DFT results

compound; space group; case; functional; remark; result
MgO; Fm-3m; F on O's site next to N on O's site; HSE06; "F_O–N_O(+4) may not be converged; N_O(+4) may not be converged"; binding energy (> 0 is attractive) for p-type limit, E_F = E_v -1.01 eV
hexagonal La₂O₃; P3̄m1, #164; N-on-O substitution neighboring a vacant La site (N_O–Va_La); r2SCAN; -; "binding energy (> 0 is attractive) for N_O (q = 0) + Va_La (q = -3) → (N_O–Va_La) (q = -3) 0.08 eV; binding energy (> 0 is attractive) for N_O (q = -1) + Va_La (q = -3) → (N_O–Va_La) (q = -4) -0.66 eV"
GaN; -; F-on-N substitution neighboring a Ge-on-Ga substitution (F_N–Ge_Ga); HSE06; -; "binding energy (> 0 is attractive) for F_N (q = +2) + Ge_Ga (q = +1) → (F_N–Ge_Ga) (q = +3) -1.49 eV; binding energy (> 0 is attractive) for F_N (q = 0) + Ge_Ga (q = +1) → (F_N–Ge_Ga) (q = +1) 0.96 eV"
OZn; -; Al-on-Zn substitution neighboring a N-on-O substitution (Al_Zn–N_O); HSE06; -; "binding energy (> 0 is attractive) for E_F = E_v + E_g/2 0.57 eV; binding energy (> 0 is attractive) for n-type limit, E_F = E_c 0.70 eV; binding energy (> 0 is attractive) for neutral defects 1.84 eV"
monoclinic Ga₂O₃; -; Cl-on-O substitution neighboring a Li-on-Ga substitution (Cl_O–Li_Ga); r2SCAN; -; "binding energy (> 0 is attractive) for Cl_O (q = +1) + Li_Ga (q = 0) → (Cl_O–Li_Ga) (q = +1) 1.28 eV; binding energy (> 0 is attractive) for Cl_O (q = +1) + Li_Ga (q = -1) → (Cl_O–Li_Ga) (q = 0) 1.58 eV; binding energy (> 0 is attractive) for Cl_O (q = +1) + Li_Ga (q = -2) → (Cl_O–Li_Ga) (q = -1) 1.84 eV"
HfO₄Zr; Pc, #7; Y-on-Hf substitution neighboring an Y-on-Zr substitution (Y_Hf–Y_Zr), ordered alloy; r2SCAN; "the host may rearrange around Y_Hf–Y_Zr(+1); the host may rearrange around Y_Hf(+1)"; binding energy (> 0 is attractive) for Y_Hf (q = +1) + Y_Zr (q = 0) → (Y_Hf–Y_Zr) (q = +1) 0.07 eV
alpha-quartz O₂Si; -; Hf-on-Si substitution neighboring an interstitial Cu atom (Hf_Si–Cuᵢ); HSE06; -; "binding energy (> 0 is attractive) for Hf_Si (q = 0) + Cuᵢ (q = +2) → (Hf_Si–Cuᵢ) (q = +2) 0.36 eV; binding energy (> 0 is attractive) for Hf_Si (q = 0) + Cuᵢ (q = +1) → (Hf_Si–Cuᵢ) (q = +1) 0.31 eV"
zincblende GeSi; -; As-on-Si substitution neighboring a vacant Si site (As_Si–Va_Si), ordered alloy; HSE06; As_Si–v_Si(+1) can rearrange into a lower defect; binding energy (> 0 is attractive) for As_Si (q = +1) + Va_Si (q = 0) → (As_Si–Va_Si) (q = +1) 0.14 eV
monoclinic HfO₂; P2₁/c, #14; Lu-on-Hf substitution neighboring a Lu-on-Hf substitution (Lu_Hf–Lu_Hf); r2SCAN; -; binding energy (> 0 is attractive) for Lu_Hf (q = -1) + Lu_Hf (q = -1) → (Lu_Hf–Lu_Hf) (q = -2) -0.19 eV
2H-Se₂W; P6₃/mmc, #194; tungsten divacancy (Va_W–Va_W); HSE06; -; "binding energy (> 0 is attractive) for p-type limit, E_F = E_v 2.63 eV; binding energy (> 0 is attractive) for neutral defects 2.63 eV"
4H-CSi; P6₃mc, #186; O-on-C substitution neighboring a S-on-C substitution (O_C–S_C); r2SCAN; O_C–S_C(+4) may not be converged; binding energy (> 0 is attractive) for O_C (q = +2) + S_C (q = +2) → (O_C–S_C) (q = +4) -1.71 eV
AlAs; -; C-on-As substitution neighboring a vacant As site (C_As–Va_As); HSE06; -; "binding energy (> 0 is attractive) for C_As (q = -1) + Va_As (q = +3) → (C_As–Va_As) (q = +2) 1.18 eV; binding energy (> 0 is attractive) for C_As (q = -1) + Va_As (q = +1) → (C_As–Va_As) (q = 0) 0.60 eV; binding energy (> 0 is attractive) for C_As (q = -1) + Va_As (q = -1) → (C_As–Va_As) (q = -2) -0.21 eV"
monoclinic ZrO2; P21/c; C on O's site next to Ga on Zr's site; HSE06; the host may rearrange around C_O(+4); binding energy (> 0 is attractive) for C_O (q = +4) + Ga_Zr (q = -1) → (C_O–Ga_Zr) (q = +3) 3.05 eV
CuAu-I ordered As₂GaIn; P4̄m2, #115; interstitial H atom neighboring an interstitial H atom (Hᵢ–Hᵢ), ordered alloy; HSE06; -; binding energy (> 0 is attractive) for Hᵢ (q = +1) + Hᵢ (q = +1) + 2 e⁻ → (Hᵢ–Hᵢ) (q = 0) 1.42 eV
InGaZnO4; P2/m; W on In's site next to interstitial F, an ordered alloy; PBE0; F_i can rearrange into a lower defect; binding energy (> 0 is attractive) for W_In (q = +2) + Fᵢ (q = -1) → (W_In–Fᵢ) (q = +1) 1.19 eV
h-BN; -; N on the B site neighboring an interstitial H atom (N_B–Hᵢ); PBE0; the host may rearrange around N_B–H_i(-1); binding energy (> 0 is attractive) for N_B (q = 0) + Hᵢ (q = -1) → (N_B–Hᵢ) (q = -1) 1.14 eV